Computed values

According to r2SCAN on HSE06 geometries, Ca on the Si site in 4H-silicon carbide (4H polytype, charge -1, spin 1/2, on the quasi-cubic site of Si, about Cs symmetry, nucleus: Si with 4 C at 1.85 to 1.89 Å, 4.44 Å from the atom with the most spin, mean of 2 alike) (remark: rough, as it's sensitive to the k-mesh; the isotropic part lacks core polarization) has a ²⁹Si isotropic hf coupling (Axx + Ayy + Azz)/3 of -3.43 MHz and an anisotropic HF interaction constant b for ²⁹Si (defined by A∥ = a + 2b) of -2.51 MHz.

According to HSE06 hybrid DFT, a Ni interstitial defect adjacent to Sn on a lattice site in silicon (charge +1, spin 1/2, about Cs symmetry, nucleus: Si with 3 Si at 2.34 to 2.36 Å, 1 Ni at 2.38 Å and 1 Sn at 2.66 Å, 2.38 Å from the atom with the most spin, mean of 2 alike) (remark: sensitive to the k-mesh; the isotropic part lacks core polarization) has a ²⁹Si isotropic hf coupling (Axx + Ayy + Azz)/3 of 7.40 MHz and an anisotropic HF interaction constant b for ²⁹Si (defined by A∥ = a + 2b) of -4.67 MHz.

At the HSE06 hybrid DFT level, a vacant Si site adjacent to S on the O site in quartz (silica) (space group P3221, #154) (charge +1, spin 1/2, about C1 symmetry, nucleus: Si with 4 O at 1.58 to 1.82 Å, part of the defect, 5.61 Å from the atom with the most spin) (remark: this charge is never the stable one; the isotropic part lacks core polarization) shows a ²⁹Si isotropic hf coupling (Axx + Ayy + Azz)/3 of 0.00 MHz and an anisotropic HF interaction constant b for ²⁹Si (defined by A∥ = a + 2b) of -0.10 MHz.